GaAs (space group F-43m), ordered alloy with P on 1 of 8 As sites, neutral Ga8As7P cell of symmetry F-43m, in shear on (111) along [11-2], other stresses relaxed | r2SCAN meta-GGA | interatomic distance of the most elongated Ga-As neighbor pair at 0% applied shear strain 2.458 Å | interatomic distance of the most elongated Ga-As neighbor pair at 1.4% applied shear strain 2.458 Å | interatomic distance of the most elongated Ga-As neighbor pair at 3.5% applied shear strain 2.461 Å | interatomic distance of the most elongated Ga-As neighbor pair at 7% applied shear strain 2.465 Å | interatomic distance of the most elongated Ga-As neighbor pair at 10.5% applied shear strain 2.473 Å | interatomic distance of the most elongated Ga-As neighbor pair at 14% applied shear strain 2.482 Å